B5P2As2Sb (Imm2), Hg substituting for B (next to 2 As and 2 Sb), 1 in 25
functional: DFT (PBEsol)
substitution energy E_sub: 3.15 eV

silicon dioxide (#182), silicon-site niobium (NbSi), 1 in 12
functional: PET-OMat-S (machine-learned potential)
remark: doubtful: the cell's symmetry or starting geometry may have kept it from a lower structure
substitution energy E_sub: 2.05 eV

HfNb2WN2 (P4mm), C substituting for N (next to 4 Hf, 1 Nb and 1 W), 1 in 8
functional: DFT (PBEsol)
substitution energy E_sub: 1.78 eV

SnPtS2Te2 (P3m1), As substituting for S (site 1 of 2), 1 in 8
functional: HSE06+D3(BJ)
substitution energy E_sub: 0.85 eV

KH3O2 (#14), potassium-site barium (BaK), 1 in 8
functional: hybrid DFT (HSE06)
remark: doubtful: the cell isn't fully relaxed
substitution energy E_sub: 1.01 eV

Sr2AgGa4Ge3 (#21), gallium-site silicon (SiGa) (site 2 of 3), 1 in 12
functional: BEEF-vdW
remark: doubtful: it includes the strain energy of another functional's geometry
substitution energy E_sub: 0.72 eV

ScSbTe (#139), tellurium-site selenium (SeTe), 1 in 10
functional: DFT (LDA)
remark: doubtful: it includes the strain energy of another functional's geometry
substitution energy E_sub: -0.37 eV

MnCuZn6 (#123), manganese-site iron (FeMn), 1 in 4
functional: DFT (r2SCAN)
substitution energy E_sub: 0.42 eV

TiTa5C3 (R3), Nb substituting for Ta (site 2 of 3), 1 in 20
functional: DFT (PBEsol)
substitution energy E_sub: 0.18 eV

Ta4FeP (#124), iron-site platinum (PtFe), 1 in 4
functional: vdW-DF-cx
remark: doubtful: it includes the strain energy of another functional's geometry
substitution energy E_sub: -0.39 eV

La2PbTiO6 (#146), lead-site copper (CuPb), 1 in 4
functional: DFT (PBEsol)
substitution energy E_sub: 1.19 eV

W2MoAl (#131), aluminum-site zinc (ZnAl), 1 in 8
functional: r²SCAN+SOC
remark: doubtful: it includes the strain energy of another functional's geometry
substitution energy E_sub: 0.98 eV

rhombohedral Bi2Se3 (R-3m), S substituting for Se (6-fold site), 1 in 21
functional: rVV10
substitution energy E_sub: -0.21 eV

SrZnC2N4 (#11), carbon-site germanium (GeC) (site 1 of 2), 1 in 8
functional: vdW-DF
remark: doubtful: it includes the strain energy of another functional's geometry
substitution energy E_sub: 2.96 eV

AuAg2SiSe4 (I-42m), Sb substituting for Si, 1 in 4
functional: DFT (r2SCAN)
substitution energy E_sub: 1.00 eV

palladium silicide (#157), silicon-site tin (SnSi) (site 2 of 2), 1 in 9
functional: DFT (r2SCAN)
substitution energy E_sub: 0.46 eV

HfTi4NbN6 (Pm), Sn substituting for Ti (site 4 of 4), 1 in 8
functional: PET-MAD-S 1.6 (machine-learned potential)
substitution energy E_sub: 5.91 eV

Zr3O (#167), zirconium-site palladium (PdZr), 1 in 24
functional: BEEF-vdW
remark: doubtful: it includes the strain energy of another functional's geometry
substitution energy E_sub: 0.83 eV

Y2C2Se (#2), carbon-site oxygen (OC) (site 2 of 2), 1 in 12
functional: DFT (r2SCAN)
substitution energy E_sub: -2.90 eV

TaW4MoN6 (#156), nitrogen-site carbon (CN) (site 2 of 6), 1 in 24
functional: DFT (r2SCAN)
substitution energy E_sub: 1.31 eV

tetracobalt nitride (#221), cobalt-site iridium (IrCo) (12-fold site), 1 in 32
functional: DFT (PBEsol)
substitution energy E_sub: 0.36 eV

NbIrCo4 (#216), cobalt-site nickel (NiCo), 1 in 16
functional: PET-OMat-S (machine-learned potential)
substitution energy E_sub: -0.09 eV

HfZr3Al2C2 (P3m1), Ge substituting for C (next to 6 Zr), 1 in 8
functional: DFT (PBEsol)
substitution energy E_sub: 2.95 eV

Hf2TlC MAX phase, thallium-site tin (SnTl), 1 in 8
functional: PET-MAD-S 1.6 (machine-learned potential)
substitution energy E_sub: -0.49 eV

MgNiO2 (#47), nickel-site manganese (MnNi), 1 in 8
functional: r²SCAN+rVV10
substitution energy E_sub: -1.37 eV

La4SiAs2Se (#10), silicon-site phosphorus (PSi), 1 in 4
functional: DFT (r2SCAN)
substitution energy E_sub: -2.46 eV

Sn4Si4CGe7 (#1), silicon-site gallium (GaSi) (site 4 of 4), 1 in 8
functional: BEEF-vdW
remark: doubtful: it includes the strain energy of another functional's geometry
substitution energy E_sub: -0.13 eV

Y2IrSi2 (#12), silicon-site germanium (GeSi) (next to 1 Ir, 1 Si and 7 Y), 1 in 12
functional: PET-OMat-S (machine-learned potential)
substitution energy E_sub: -0.03 eV

W4Ag (#87), silver-site copper (CuAg), 1 in 5
functional: DFT (LDA)
remark: doubtful: it includes the strain energy of another functional's geometry
substitution energy E_sub: -0.54 eV

ordered Mg0.25Zn0.75S (#8), zinc-site gallium (GaZn) (site 1 of 3), 1 in 12
functional: DFT (LDA)
remark: doubtful: it includes the strain energy of another functional's geometry
substitution energy E_sub: 1.54 eV

In3AlAs2Sb2 (Pmm2), Si substituting for As (next to 4 In), 1 in 8
functional: DFT (r2SCAN)
substitution energy E_sub: 1.57 eV

naquite (iron monosilicide), iron-site osmium (OsFe), 1 in 16
functional: hybrid DFT (HSE06)
remark: doubtful: it includes the strain energy of another functional's geometry
substitution energy E_sub: -0.80 eV